A-type praseodymium sesquioxide, uniaxially strained by -3% along [1-100] / DFT (PBE) / net magnetization 0.80 μB/atom
TiTaO4 (Pnc2), lattice parameters set to ScTaO4 values / DFT (PBE) / net magnetization 0.17 μB/atom